First-principles data

[r2SCAN+rVV10] C11H12ClN3O (No. 2): gap slope with pressure = 25.4 meV/GPa, calculated gap slope with log volume = -0.36 eV, calculated least direct gap slope with log volume = -0.17 eV, hydrostatic bulk modulus = 14.3 GPa
[r2SCAN] Li2MgH4 (lithium magnesium hydride) (No. 55): energy above hull = 20 meV/atom, cohesive energy = 2.39 eV/atom, density = 1.07 g/cm³
[r2SCAN] BaNi2SbAs (No. 129): calculated band gap with spin-orbit coupling = 0.00 eV
[r2SCAN+U shifted to the HSE06 gap] NiAl2GeO6 (No. 146): refractive index at 589 nm (across c) = 1.88, refractive index at 589 nm (along c) = 1.86